DFT results

Ba2MgF6 in I4/mmm / WC (remark: doubtful: it includes the strain energy of another functional's geometry) / energy of formation -3.89 eV per atom